Computed values

Formula & Symmetry & Case & Functional & Remark & ΔE$_f$ [eV] \\
\hline
FeB-type TiSi & - & neutral titanium vacancy (V$_{\mathrm{Ti}}$), 32-atom supercell, Si-rich conditions & r²SCAN & - & 1.86 \\
monoclinic C6 Mo1 Si2 Ti3 & #5 & neutral silicon vacancy (V$_{\mathrm{Si}}$), 36-atom simulation cell, with respect to the elemental phases & PBEsol & - & 3.95 \\
hexagonal Mo1 S4 W1 & #187 & neutral sulfur vacancy (V$_{\mathrm{S}}$) (next to 3 Mo), 24-atom simulation cell, with respect to the elemental phases & rev-vdW-DF2 & doubtful: it includes the strain energy of another functional's geometry & 3.14 \\
trigonal Mg2 O3 Zn1 & #164 & neutral zinc vacancy (V$_{\mathrm{Zn}}$), 24-atom simulation cell, with respect to the elemental phases & PBEsol & - & 5.47 \\